DFT results

r2SCAN+rVV10 run on Ru(0001) (clean surface), Cl atom (in Cl3W; bonded to W, and to Ru of the surface) of the adsorbed product of the step WCl4* → WCl3* + Cl* (earlier: WCl5 dissociates at its bond to Cl), surface concentration Γ = 0.99 nm⁻² (remark: the product may have lower forms) finished: chlorine–tungsten bond length = 2.34 Å, bond length between adsorbate Cl and surface Ru = 2.49 Å, vertical position with respect to the top non-H surface atom prior to adsorption = 2.6 Å
r2SCAN+rVV10 run on gaseous dichlorodioxotungsten (WO2Cl2), Cl atom (bonded to W; one of 2 alike), isolated molecule finished: chlorine–tungsten bond length = 2.24 Å
r2SCAN+rVV10 run on pristine (010) facet of Pnma NiSi (smallest lattice constant b), Cl atom (bonded to W, and to Ni of the surface) of intact adsorbed WOCl4, surface concentration Γ = 0.89 nm⁻² (remark: the thin slab distorts; the surface is metastable, as it has a lower form; at best metastable, as a reacted form is lower) finished: chlorine–tungsten bond length = 2.39 Å, bond length between adsorbate Cl and surface Ni = 2.25 Å, vertical position with respect to the top non-H surface atom prior to adsorption = 2.5 Å
r2SCAN+rVV10 run on pristine RuAl(110), Cl atom (bonded to W, and to Al and 2 Ru of the surface) of intact adsorbed WCl6, surface concentration Γ = 1.00 nm⁻² (remark: at best metastable, as a reacted form is lower) finished: chlorine–tungsten bond length = 2.51 Å, bond length between adsorbate Cl and surface Al = 2.54 Å, bond length between adsorbate Cl and surface Ru = 2.58 Å, vertical position with respect to the top non-H surface atom prior to adsorption = 2.0 Å